Simulation summary

At the r²SCAN+rVV10 level, sphalerite-type CdTe shows a hole eff. mass (directional harmonic avg.) of 0.202 m₀. When CdTe (F-43m) is measured, the hole mass is 0.66 m_e (zincblende, 77 K).
According to revTPSS, ScGaN2 [P3m1] (on the lattice of ScInN2) has a computed band-gap energy of 1.2 eV.